Simulation summary

clean α-Al₂O₃(0001) surface, surface O atom (bonded to 5 Al; 2.2 Å below the adsorbate-free surface's top heavy atom; one of 2 alike) beside reacted ZrCp(NMe2)3 (split into C6H18N3Zr (on Al and O) and C5H5 (on Al)), coverage 0.73 × 10¹⁴ cm⁻² by r2SCAN+rVV10 (remark: other products may be lower) => smallest bond length d(O–Al) 1.87 Å, longest O-Al bond distance 2.13 Å